According to DFT-r2SCAN, Mn3ReO8 (space group P-3m1, no. 164) has a density of 6.41 g/cm³. At the DFT-r2SCAN level, Mn22CoB6 (space group Fm-3m, no. 225) shows a density of 6.87 g/cm³, a cohesive energy of 4.05 eV/atom and a states at Fermi level of 0.608 per eV per atom. At the DFT-PBEsol level, TiCr2Ga (space group Fm-3m, no. 225) shows a density of 6.86 g/cm³, an energy above competing phases of 260 meV/atom and a states at Fermi level of 1.82 per eV per atom. At the DFT-PBEsol level, Fe5Ni2Be6 (space group R-3m, no. 166) shows a density of 6.36 g/cm³, an energy above competing phases of 153 meV/atom and a states at Fermi level of 0.87 per eV per atom. At the DFT-r2SCAN level, TaNbN2 (space group P-6m2, no. 187) shows a density of 11.58 g/cm³, an energy above competing phases of 16 meV/atom, a cohesive energy of 7.33 eV/atom and a states at Fermi level of 0.04 per eV per atom. According to r²SCAN+U, LaMnRhO4 (space group P-1) has a density of 6.79 g/cm³ and an energy above competing phases of 82 meV/atom. According to r²SCAN+rVV10, GaNbMoO7 (space group P1, no. 1) has a density of 5.54 g/cm³, an energy above competing phases of 30 meV/atom and a cohesive energy of 5.96 eV/atom. At the r²SCAN+U+rVV10 level, Fe2O3 (space group C2/m, no. 12) shows a density of 5.02 g/cm³ and an energy above competing phases of 173 meV/atom. When Fe2O3 (α, R-3c) is measured, the density is 5.24 g/cm³ (mineral). According to r²SCAN+rVV10, SrBiNbO5 (space group Pnma, no. 62) has a density of 7.05 g/cm³, an energy above competing phases of 14 meV/atom and a cohesive energy of 5.84 eV/atom. According to r²SCAN+rVV10, NbPd3Te3 (space group P21/m) has a density of 8.63 g/cm³, an energy above competing phases of 90 meV/atom, a cohesive energy of 4.32 eV/atom and a states at Fermi level of 0.39 per eV per atom. According to DFT-r2SCAN, MnFeIr (space group Cmcm, no. 63) has a density of 12.52 g/cm³, an energy above competing phases of 111 meV/atom, a cohesive energy of 5.21 eV/atom and a states at Fermi level of 0.45 per eV per atom. At the r²SCAN+U level, Cu3Co9O16 (space group P-4m2, no. 115) shows a density of 6.23 g/cm³ and an energy above competing phases of 6 meV/atom.